First-principles data

Q: What does r²SCAN+rVV10 with HSE06 band edges give for Fm-3m NiSi2(111) on R-3m KNdTe2(10-14) (remark: this method failed a lab check: a barrier's change between two metals on one substrate; 4f levels left out)?
A: The n-type barrier height is 0.88 eV and the p-type barrier height is 0.71 eV.

Q: What does r²SCAN+rVV10 give for R-3m YOF(0001) on Fm-3m Pd(100) (remark: this method missed its lab check)?
A: The film's out-of-plane static permittivity is 11.3.